- a single Co adatom on monolayer MoTe2: r2SCAN+rVV10 (remark: this method missed its lab check on barriers; the adatom is metastable, as it's lower once it enters or rearranges the surface; assumes that the spin changes freely along the path) lowest hopping diffusion barrier 0.667 eV
- single Ru adatom on Ta(110) with 0.25 ML Al substituted into the top layer: r2SCAN+rVV10 (remark: not checked against measurements; the added element's arrangement is assumed) lowest hopping diffusion barrier 1.165 eV, exchange diffusion barrier with a surface atom 1.351 eV
- a single Mo adatom on Co(0001) with Pd in a quarter of its top layer: RPBE (remark: not checked against measurements; functionals disagree on its spin; the added element's arrangement is assumed) lowest hopping diffusion barrier 0.889 eV, exchange diffusion barrier with a surface atom 1.388 eV
- single Rh adatom on clean TiN(100): RPBE (remark: the same calculation in r2SCAN+rVV10 missed its lab check on barriers; the program warned about an electronic state) lowest hopping diffusion barrier 0.447 eV